Computed values

With DFT-r2SCAN, we obtain for monoclinic Au3LaZn9 (space group C2/m) a mean Bader basin volume (La) of 22.1 Å³, a mean Bader basin volume (Au) of 21.4 Å³ and a mean Bader basin volume (Zn) of 14.8 Å³.
With DFT-r2SCAN, we obtain for BaScPd (space group P4/nmm) a mean Bader basin volume (Ba) of 40.0 Å³, a mean Bader basin volume (Sc) of 13.6 Å³ and a mean Bader basin volume (Pd) of 45.5 Å³.
Calculations on Au4In3Sn (space group I4/mmm) with DFT-r2SCAN yield a mean Bader basin volume (Au) of 26.4 Å³, a mean Bader basin volume (In) of 19.1 Å³ and a mean Bader basin volume (Sn) of 20.6 Å³.
With DFT-r2SCAN, we obtain for monoclinic AuRhS2 (space group P2/c) a mean Bader basin volume (Au) of 24.2 Å³, a mean Bader basin volume (Rh) of 13.9 Å³ and a mean Bader basin volume (S) of 18.0 Å³.
Calculations on orthorhombic RhTaTi (space group Cmcm) with DFT-r2SCAN yield a mean Bader basin volume (Ti) of 10.0 Å³, a mean Bader basin volume (Ta) of 17.0 Å³ and a mean Bader basin volume (Rh) of 20.6 Å³.
With DFT-r2SCAN, we obtain for monoclinic C3Hf2S3Ti4 (space group C2/c) a mean Bader basin volume (Hf) of 11.7 Å³, a mean Bader basin volume (Ti) of 9.0 Å³, a mean Bader basin volume (C) of 13.9 Å³ and a mean Bader basin volume (S) of 19.7 Å³.
Calculations on rhombohedral O24P6PbTa3 (space group R3) with DFT-r2SCAN yield a mean Bader basin volume (Pb) of 17.0 Å³, a mean Bader basin volume (Ta) of 9.0 Å³, a mean Bader basin volume (P) of 2.8 Å³ and a mean Bader basin volume (O) of 16.6 Å³.
With DFT-r2SCAN, we obtain for trigonal Cs2H6MnRh (space group P-3m1) a mean Bader basin volume (Cs) of 41.2 Å³, a mean Bader basin volume (Mn) of 15.3 Å³, a mean Bader basin volume (Rh) of 18.2 Å³ and a mean Bader basin volume (H) of 11.0 Å³.
With r²SCAN+rVV10, we obtain for monoclinic Ca2InRh (space group Cm) a mean Bader basin volume (Ca) of 17.4 Å³, a mean Bader basin volume (Rh) of 36.4 Å³ and a mean Bader basin volume (In) of 34.0 Å³.
Calculations on monoclinic GeLiO5Ta (space group P21/c) with DFT-r2SCAN yield a mean Bader basin volume (Li) of 3.3 Å³, a mean Bader basin volume (Ge) of 7.9 Å³, a mean Bader basin volume (Ta) of 8.9 Å³ and a mean Bader basin volume (O) of 16.0 Å³.
Calculations on orthorhombic Ca3Ru (space group Cmcm) with r²SCAN+rVV10 yield a mean Bader basin volume (Ca) of 20.1 Å³ and a mean Bader basin volume (Ru) of 56.4 Å³.
Calculations on trigonal As2LaLi2Na (space group P-3m1) with DFT-r2SCAN yield a mean Bader basin volume (Na) of 9.1 Å³, a mean Bader basin volume (Li) of 3.8 Å³, a mean Bader basin volume (La) of 23.4 Å³ and a mean Bader basin volume (As) of 41.8 Å³.
With r²SCAN+U, we obtain for cubic CoF6MgTl2 (space group Fm-3m) a mean Bader basin volume (Tl) of 23.7 Å³, a mean Bader basin volume (Mg) of 4.6 Å³, a mean Bader basin volume (Co) of 9.2 Å³ and a mean Bader basin volume (F) of 12.9 Å³.
With r²SCAN+rVV10, we obtain for C12H8CoN4O2 (space group P21/c) a mean Bader basin volume (Co) of 9.7 Å³, a mean Bader basin volume (C) of 9.8 Å³, a mean Bader basin volume (O) of 14.9 Å³, a mean Bader basin volume (N) of 12.6 Å³ and a mean Bader basin volume (H) of 6.5 Å³.
With DFT-r2SCAN, we obtain for Bi4Mg(P2O7)4 (space group P1) a mean Bader basin volume (Bi) of 16.7 Å³, a mean Bader basin volume (Mg) of 5.0 Å³, a mean Bader basin volume (P) of 2.9 Å³ and a mean Bader basin volume (O) of 16.7 Å³.
With r²SCAN+rVV10, we obtain for rhombohedral MnPt3Se8 (space group R-3m) a mean Bader basin volume (Mn) of 10.4 Å³, a mean Bader basin volume (Pt) of 17.4 Å³ and a mean Bader basin volume (Se) of 25.9 Å³.
With DFT-r2SCAN, we obtain for Pd5AlSe (space group P4/mmm) a mean Bader basin volume (Pd) of 17.2 Å³, a mean Bader basin volume (Al) of 7.1 Å³ and a mean Bader basin volume (Se) of 17.2 Å³.
With DFT-r2SCAN, we obtain for tetragonal B2Ir5Mg2Rh (space group P4/mbm) a mean Bader basin volume (Mg) of 5.2 Å³, a mean Bader basin volume (Rh) of 14.2 Å³, a mean Bader basin volume (Ir) of 19.0 Å³ and a mean Bader basin volume (B) of 6.1 Å³.
Calculations on monoclinic Br2Cl4K2Nb (space group C2/m) with r²SCAN+rVV10 yield a mean Bader basin volume (K) of 21.9 Å³, a mean Bader basin volume (Nb) of 12.3 Å³, a mean Bader basin volume (Br) of 36.1 Å³ and a mean Bader basin volume (Cl) of 31.0 Å³.
With DFT-r2SCAN, we obtain for trigonal Ba2Sr (space group P-3m1) a mean Bader basin volume (Ba) of 60.1 Å³ and a mean Bader basin volume (Sr) of 68.4 Å³.
Calculations on orthorhombic MoO8Pa2Pb (space group Cmmm) with DFT-r2SCAN yield a mean Bader basin volume (Pb) of 20.3 Å³, a mean Bader basin volume (Pa) of 16.5 Å³, a mean Bader basin volume (Mo) of 11.1 Å³ and a mean Bader basin volume (O) of 14.4 Å³.
With r²SCAN+U, we obtain for monoclinic AgNa2NiO4 (space group P2/m) a mean Bader basin volume (Na) of 7.8 Å³, a mean Bader basin volume (Ag) of 14.1 Å³, a mean Bader basin volume (Ni) of 8.3 Å³ and a mean Bader basin volume (O) of 13.1 Å³.
With r²SCAN+rVV10, we obtain for orthorhombic HfRb2S2Se (space group Cmcm) a mean Bader basin volume (Rb) of 29.0 Å³, a mean Bader basin volume (Hf) of 13.9 Å³, a mean Bader basin volume (Se) of 47.4 Å³ and a mean Bader basin volume (S) of 32.8 Å³.
With r²SCAN+U, we obtain for triclinic Cr2Fe3O24P6Sn (space group P1) a mean Bader basin volume (Fe) of 7.6 Å³, a mean Bader basin volume (Cr) of 10.2 Å³, a mean Bader basin volume (Sn) of 9.5 Å³, a mean Bader basin volume (P) of 2.8 Å³ and a mean Bader basin volume (O) of 15.1 Å³.